First-principles data

bare, unpassivated (0001) surface of the α polymorph of Al2O3, surface Al atom (bonded to 3 O, and to C of the adsorbate; 0.5 Å above the adsorbate-free surface's top heavy atom; one of 2 alike) beside reacted GaMe3 (split into CH3Ga (on O) and 2 × CH3 (on Al)), areal coverage of 0.73 per square nanometer
functional: r²SCAN ΔSCF on r²SCAN+rVV10 geometries
remark: its lab check passed, but had no case like this; other products may be lower
Al 2p3/2 binding energy shift relative to the substrate peak: -1.09 eV
initial-state contribution to the Al 2p3/2 core-level shift relative to the substrate peak: -1.36 eV
final-state component of the Al 2p3/2 CLS (referenced to the substrate line): 0.27 eV